DFT results

Within GGA-PBEsol, AlTiZn (#194) is found to have a second-order elastic constant C44 of 98.33 GPa, a polycrystalline Poisson's ratio ν (Hill average) of 0.203, a vL (polycrystal) of 6.777 km s⁻¹, a polycrystalline transverse sound velocity of 4.137 km s⁻¹ and a ΘD (elastic) of 550.4 K.

Within SevenNet-0 (machine-learned potential), InGeTe2 (P4/mmm) is found to have a second-order elastic constant C44 of 13.24 GPa, a polycrystalline Poisson's ratio ν (Hill average) of 0.295, a vL (polycrystal) of 3.609 km s⁻¹, a polycrystalline transverse sound velocity of 1.947 km s⁻¹ and a ΘD (elastic) of 210.9 K.

Within PET-MAD-S 1.6 (machine-learned potential), RaSb2O6 (P-31m) is found to have a second-order elastic constant C44 of 42.73 GPa, a polycrystalline Poisson's ratio ν (Hill average) of 0.289, a vL (polycrystal) of 4.769 km s⁻¹, a polycrystalline transverse sound velocity of 2.599 km s⁻¹ and a ΘD (elastic) of 339.3 K.

Within SevenNet-l3i5 (machine-learned potential), Co7Ni2Rh (#156) is found to have a second-order elastic constant C44 of 58.35 GPa, a polycrystalline Poisson's ratio ν (Hill average) of 0.348, a vL (polycrystal) of 5.662 km s⁻¹, a polycrystalline transverse sound velocity of 2.732 km s⁻¹ and a ΘD (elastic) of 407.2 K.

Hg2SeTe5Zn4 (#156) was studied in PET-OMat-S (machine-learned potential), where its second-order elastic constant C44 equals 15.86 GPa, its polycrystalline Poisson's ratio ν (Hill average) equals 0.305, its vL (polycrystal) equals 3.186 km s⁻¹, its polycrystalline transverse sound velocity equals 1.686 km s⁻¹ and its ΘD (elastic) equals 178.8 K.

La2InTe (R-3m) was studied in SevenNet-l3i5 (machine-learned potential) (remark: doubtful: it relaxed to a cell whose proportions differ from the given one's by over 8%), where its second-order elastic constant C44 equals 38.62 GPa, its polycrystalline Poisson's ratio ν (Hill average) equals 0.288, its vL (polycrystal) equals 3.174 km s⁻¹, its polycrystalline transverse sound velocity equals 1.731 km s⁻¹ and its ΘD (elastic) equals 174.1 K.

Within PET-OMAD-S (machine-learned potential), As2B5P2Sb (#160) is found to have a second-order elastic constant C44 of 89.99 GPa, a polycrystalline Poisson's ratio ν (Hill average) of 0.200, a theoretical Vickers hardness (Hv, empirical model) of 15.32 GPa, a vL (polycrystal) of 7.559 km s⁻¹, a polycrystalline transverse sound velocity of 4.627 km s⁻¹ and a ΘD (elastic) of 637.5 K.

AuGaSc (#187) was studied in MACE-MPA-0 (machine-learned potential), where its second-order elastic constant C44 equals 38.95 GPa, its polycrystalline Poisson's ratio ν (Hill average) equals 0.295, its vL (polycrystal) equals 4.094 km s⁻¹, its polycrystalline transverse sound velocity equals 2.208 km s⁻¹ and its ΘD (elastic) equals 276.7 K.